Computed values

r2SCAN on r2SCAN+rVV10 geometries gives reacted Al(NMe2)3 (turned into C6H19AlN3 (with H from the slab, on Hf and O)) on amorphous HfO2 with 6.7 OH per nm² (coverage 0.84 per nm²) (remark: one small patch, and a learned potential made the glass; other products may be lower) a shift of the vacuum level by the adsorbate (relative to the adsorbate-free surface) of -0.85 eV.
r2SCAN+rVV10 predicts that the reaction SiH2Cl2(g) → SiHCl2* + H* (dissociative adsorption) at the two atoms of one dimer (bare Si and bare Si) on otherwise H-terminated 3C-SiC(001)-(2×1) surface (surface cell area 1.52 nm²) (remark: this method missed its lab check on barriers; a barrierless path may exist) has an activation barrier (from the adsorbed state) of 0.13 eV, a transition-state energy (relative to the separated reactants) of -0.40 eV, a reverse barrier of 2.74 eV and an overall barrier (largest rise from any state to a later one) of 0.13 eV.
RPBE//r2SCAN+rVV10 gives the etch step (*GeH)(*Si)2Si(OH) + HBr(g) → (*GeH)(*Si)2SiBr + H2O(g) (HBr replacing OH) on Si$_{0.5}$Ge$_{0.5}$(100) with each Si–Ge dimer capped by OH at Si and H at Ge, alternating sides along the row (reacting Si initially bonded to O (1.66 Å), Si (2.35 Å), Si (2.36 Å) and Ge (2.47 Å), breaking the 1.66 Å bond, cell area 1.22 nm²) (remark: r2SCAN+rVV10 missed its lab check on barriers; one random arrangement of the alloy) an activation barrier (from the adsorbed state) of 0.75 eV, a transition-state energy (relative to the separated reactants) of 0.67 eV and a reverse barrier (from the adsorbed products) of 0.83 eV.
GGA-PBEsol gives B diffusion along the coincidence interface of Ru(0001) with N-terminated TiN(111) (matched at 16:13 surface cells, rotated by 13.9°, TiN strained by 0.3% and 0.3%) (remark: the same calculation in r2SCAN missed its lab check; an idealized interface) a segregation energy from its most stable site in bulk Ru (negative if bound) of -1.16 eV.
r2SCAN+rVV10//rev-vdW-DF2 predicts that the reaction Si2H6* → 2 SiH3* on Ru(10-15) precovered with 2.4 Me-amd per nm² (1.69 nm² cell, Me-amd: N,N'-dimethylacetamidinate) (remark: not checked against measurements; an adsorbate has partly split; an adsorbed state may be short-lived; it may split as it lands) has a reaction energy (each species adsorbed separately) of -0.59 eV.
RPBE at r2SCAN's lattice gives Cu on Zn's site next to S on O's site in wurtzite ZnO (P63mc) (charge +2, C1 symmetry, local vibrational mode: the 2nd highest of 3 found about its light atoms, in a phonon gap) (remark: its lab check passed, but had no case like this) a harmonic wavenumber of 294 cm-1.
r2SCAN+rVV10 predicts that the etch step (*O)SiF3 + ClF3(g) → *OClF2 + SiF4(g) (ClF3 breaking the last Si-O back bond; once the site has reacted with 2 HF) on α-cristobalite SiO2(101) with 4.9 F per nm² (1.63 nm² cell) (remark: other bonds change too) has a length of the new O-Cl bond in the product of 1.87 Å.
HISS gives a vacancy on the Ga site near the interface of SiO$_2$ and GaN (1$\bar{1}$00) (1.5 Å into the GaN from interface 2, at a site bonded to 4 N, Fermi level at the VBM of GaN, against α-Ga) (remark: one site in one model; a hybrid's energy for a metal is a doubtful reference; not checked against measurements) a formation energy (charge 0) of 7.67 eV, a formation energy (charge -1) of 9.46 eV and a formation energy (charge -2) of 11.66 eV.
r²SCAN predicts that interstitial nitrogen diffusion in tungsten semicarbide (P$\bar{3}$1m, trigonal) (in its equilibrium configuration N kicks out a host C atom and occupies its site) (remark: not checked against measurements; the lowest interstitial has a host atom off its site, which may take a high barrier to reach; in the undisturbed crystal it would dissolve less, bind to vacancies more strongly and perhaps move faster; reaching this path from the most stable site may cost more) has a migration barrier for diffusion within the (001) plane (without zero-point energy) of 0.99 eV and a migration barrier for diffusion within the (001) plane (with zero-point energy) of 0.97 eV.
HSE06-D3(BJ)//r2SCAN+rVV10 gives the reaction I* + H* → HI(g) (recombinative desorption) at two neighbouring top atoms (Ge-I and Sn-H) on otherwise H-saturated Ge(111) (surface cell area 1.25 nm²) (remark: not checked against measurements) a reaction energy (to the separated products) of 2.45 eV.
RPBE + harmonic transition-state theory on rescaled rev-vdW-DF2 geometries and vibrations gives O diffusion into the Si/Ti-terminated Ti$_5$Si$_3$(0001) surface (2.1 O nm⁻², initial state: lowest-energy site ≤ 2.15 Å deep, final state: lowest-energy site 2.15–4.3 Å deep) (remark: not checked against measurements) a log10 of the rate constant in s⁻¹ (200 °C) of -12.8, a log10 of the rate constant in s⁻¹ (300 °C) of -8.3 and a log10 of the rate constant in s⁻¹ (400 °C) of -5.2.
transition-state theory with Eckart tunneling on ωB97M-V//ωB97X-D3(BJ) predicts that H$_2$O oxidative addition at Ir(Me-amd)(CO)$_2$ forming IrH(Me-amd)(OH)(CO)$_2$ in the gas phase (Me-amd: N,N'-dimethylacetamidinate) (remark: this method missed its lab check on rates; may be far slower at low pressure) has a log10 of the reaction probability per collision (100 °C, high-pressure limit) of -26.0, a log10 of the reaction probability per collision (200 °C, high-pressure limit) of -21.5, a log10 of the reaction probability per collision (300 °C, high-pressure limit) of -18.6 and a log10 of the reaction probability per collision (400 °C, high-pressure limit) of -16.4.
optB88-vdW//rev-vdW-DF2 gives H abstraction from Si$_2$H$_6$* forming SiH$_3$SiH$_2$* and H* on Mo(110) functionalized with 2.3 acac per nm² (1.75 nm² cell, acac: acetylacetonate) (remark: not checked against measurements; it may split as it lands; an adsorbed state may be short-lived; the layer has a lower arrangement that the search missed) a reaction energy (each species adsorbed separately) of -1.03 eV.
ωB97M-V/SMD//B3LYP-D4 gives the fifth intermediate in the aqueous cleavage of the Si-N bond of Si(NH2)F2-N(SiH3)2 (a cluster model of silicon nitride) by water (helped by NH3) (3 further explicit waters, etchant at 1 mol/L, associative path; at this point: adduct) a Si-N Wiberg bond order (bond to the leaving group) of 0.58, an intrinsic atomic orbital charge on the central Si of 1.83 e and an intrinsic atomic orbital charge on the leaving N of -1.32 e.
PBE0-D3(BJ)//ωB97X-D3(BJ) gives gas-phase abstraction from Ta(CH$_3$)$_3$Cl$_2$ by atomic bromine to form Ta(CH$_2$)(CH$_3$)$_2$Cl$_2$ and HBr (remark: the same calculation in ωB97M-V missed its lab check on transition metals' reaction enthalpies) a reaction enthalpy at 298 K of 34.9 kJ/mol.
PBEsol on HSE06 geometries predicts that the complex formed by substitutional boron on the silicon site and substitutional phosphorus on the silicon site in hafnium orthosilicate (I4$_1$/amd, tetragonal) (charge -1, spin 1/2, about C1 symmetry, nucleus: O with 1 P at 1.60 Å and 2 Hf at 2.21 to 2.28 Å, 1.6 Å from the atom with the most spin) (remark: this charge is never the stable one) has an isotropic ¹⁷O hyperfine coupling a of -16.4 MHz, an axial ¹⁷O hyperfine coupling b (A∥ = a + 2b) of -3.82 MHz, a quadrupole coupling eQVzz/h of ¹⁷O of -5.32 MHz and a net spin on the atom (in its Voronoi cell) of 0.025 electrons.
harmonic transition-state theory on RPBE//rev-vdW-DF2 predicts that Ir(CH$_2$CHCH$_2$)(CO)$_3$(ads) → Ir(CH$_2$CHCH)(CO)$_3$(ads) + H(ads) on Ir(211) at a NH precoverage of 7.7 nm⁻² (1.82 nm² surface supercell) (remark: an adsorbed state may be short-lived; it may split as it lands; the barrier may be far too high, as the path may not begin at the reactant's lowest pose; the barrier may be far too high, as the top wasn't joined to the reactant; no saddle, as the path falls straight to the products; may be too fast, as any rise to the separated fragments isn't counted; further bonds break past the saddle) has a log10 of the forward rate constant in s⁻¹ (200 °C) of 1.3, a log10 of the forward rate constant in s⁻¹ (300 °C) of 3.4 and a log10 of the forward rate constant in s⁻¹ (400 °C) of 4.8.
PBE0-D3(BJ) on r2SCAN+rVV10 geometries predicts that the reaction Sn-O + H2 → Sn-H + H-O of one molecule with one Sn-O bond in amorphous ZnSnO3 (at one 2 Å bond picked as typical, with the attacked Sn bonded to 5 O, and the leaving O to 2 Sn and 1 Zn at angles of 126° and 132° to the bond) (remark: not checked against measurements; a learned potential made the glass; the search is unsure in glasses with a metal) has an energy of the molecule beside the bond before it reacts (relative to the free gas and the empty glass) of 0.31 eV.
r2SCAN ΔSCF on r2SCAN+rVV10 geometries predicts that a Cl atom (bonded to Ta, and to Zr of the surface) of intact adsorbed TaCl5 on hydroxylated monoclinic ZrO$_2$($\bar{1}$11) surface (4.5 bridging OH/nm²) (0.75 nm⁻² coverage) (remark: its lab check passed, but had no case like this; a bond of the surface opens) has a core-level Cl 2p3/2 binding energy (from the vacuum level of the adsorbate-free surface, calibrated to one measured line) of 203.41 eV.
DD-RSH-CAM gives substitutional rhenium on the zirconium site in HZO (P$\bar{1}$, triclinic) (ordered phase of the alloy) (remark: spin-orbit coupling matters here, and is left out; less sure for a partly filled d or f shell) a transition level above valence band (+3/+2) of 1.76 eV, a transition level below conduction band (+3/+2) of 4.77 eV, a transition level above valence band (+2/+1) of 2.32 eV, a transition level below conduction band (+2/+1) of 4.20 eV, a transition level above valence band (+1/0) of 3.36 eV and a transition level below conduction band (+1/0) of 3.17 eV.
GGA-PBEsol predicts that a single Mn adatom on Ti(0001) under 3% of biaxial tension (remark: functionals disagree on its spin) has a distance to the nearest Ti atom (at its lowest site) of 2.21 Å, a height above the clean surface's outermost atom (at its lowest site) of 1.40 Å and a magnitude of its Hirshfeld spin moment (at its lowest site) of 0.14 μB.
rev-vdW-DF2 predicts that substitutional H on one Si site 2.7 Å below the Si-terminated IrSi(011) surface (indices refer to a cell with b < a < c) (remark: this method missed its lab check on pure metals; reference state: a whole plane shifted sideways, so it may depend on the slab's size) has a segregation energy (from the like site 4.5 Å deep, negative if this site is favored) of 0.01 eV.
HISS predicts that As_Si at a Si dangling bond with two Si and one O back-bonds near the Si(001)/HfSiO$_4$ interface (0.6 Å deep in Si, interface 2, bottom Si(001)/HfSiO$_4$ interface) (remark: one site in one model; shallow levels aren't counted) has a stable charge across the gap of Si of 0.00 e.
r2SCAN+rVV10 gives a bilayer of GaSe-type Ga2SSe (S-Ga-Ga-Se from the bottom) in AbbA CaaC stacking (site letters run upward through the stack, cations lowercase and anions uppercase) an interlayer spacing between the facing atomic planes of 3.270 Å, an interlayer shear mode of rigid layers of 13.7 cm-1 and an interlayer breathing mode of rigid layers of 26.4 cm-1.
r2SCAN molecular dynamics gives the As PKA in aluminum arsenide (F$\bar{4}$3m, cubic) (PKA bonded to 4 Al, 144-atom supercell, T = 0 K, recoil about 3° off [111] and 68° from the direction to a bonded neighbor, impact parameter 2.1 Å with the Al atom 4.2 Å ahead, single trajectory at a PKA energy of 14.3 eV) a potential energy over the perfect crystal's (at 6.73 fs) of 0.63 eV, a potential energy over the perfect crystal's (at 8.63 fs) of 0.92 eV, a potential energy over the perfect crystal's (at 12.48 fs) of 1.53 eV, a potential energy over the perfect crystal's (at 18.46 fs) of 2.44 eV, a potential energy over the perfect crystal's (at 26.83 fs) of 3.92 eV and a potential energy over the perfect crystal's (at 41.07 fs) of 7.40 eV.
HSE06 ΔSCF gives an O atom (bonded to 4 Al at 1.77 to 2.14 Å; 2.0 Å from the defect's centre; 2.6 Å into the amorphous Al2O3 from the interface at the C face (000-1) of 4H-SiC) at an O vacancy (charge 0; 2.1 Å into the amorphous Al2O3 from the interface at the C face (000-1) of 4H-SiC) in a stack of Al$_2$O$_3$ layer on the 4H-SiC(0001) surface (remark: atoms' shifts narrowly missed their lab check; one small model of the interface) a core-level O 1s binding-energy shift (relative to the mean line inside the amorphous Al2O3 without the defect) of 0.01 eV.
HSE06 predicts that H-decorated N_Si near the interface of SiO$_2$ on Si(001), interface model 3 (depth in a-SiO$_2$ = 0.8 Å, relative to interface 1) (remark: one site in one model) has a net spin moment (charge state -1) of 1 μB and a largest Hirshfeld spin of one atom, on Si (charge state -1) of 0.21 μB.
G0W0@ωB97X-D3(BJ)//ωB97X-D3(BJ) predicts that gaseous c-C4H2F6 (name: 1,1,2,2,3,3-hexafluorocyclobutane) has a binding energy of occupied level 1 (counted from the highest, with levels of like energy grouped) of 12.3 eV, a binding energy of occupied level 2 (counted from the highest, with levels of like energy grouped) of 13.4 eV, a binding energy of occupied level 3 (counted from the highest, with levels of like energy grouped) of 14.2 eV, a binding energy of occupied level 4 (counted from the highest, with levels of like energy grouped) of 15.3 eV, a binding energy of occupied level 5 (counted from the highest, with levels of like energy grouped) of 15.6 eV and a binding energy of occupied level 6 (counted from the highest, with levels of like energy grouped) of 16.3 eV.
LAK on r2SCAN geometries predicts that InAlP$_2$ (P-4m2) at a substitutional Si doping level of 1.4×10²¹/cm³ (12.5% of Al positions) (ordered alloy supercell, periodic charge-neutral doping, pristine r2SCAN lattice constants, SOC not included) (remark: not checked against measurements) has a share of the conduction band edge on Si of 5.9 % and a spin splitting of the conduction band edge (minority minus majority) of 0.011 eV.
PW6B95-D3(BJ)//ωB97X-D3(BJ) gives the gas-phase oxidative addition Ru(dmbd)(CO)2 + PH3 → RuH(dmbd)(PH2)(CO)2 (dmbd: 2,3-dimethylbutadiene) (remark: the same calculation in ωB97M-V missed its lab check on activation energies; a lower saddle may exist) a transition-state enthalpy at 298 K (relative to the separated reactants, singlet path, step 2 of 2) of -34.8 kJ/mol.
HSE06 predicts that substitutional bismuth on the sulfur site in sphalerite (zinc(II) sulfide) (remark: not checked against measurements) has an emission width at 300 K (hole capture at charge -1) of 0.35 eV.
optB88-vdW//rev-vdW-DF2 predicts that the reaction SiCH3* → CH3* + Si* on Si-terminated NiSi2(111) precovered with 5.2 CH3 per nm² (1.15 nm² cell) (remark: not checked against measurements) has a reaction energy (each species adsorbed separately) of -0.25 eV.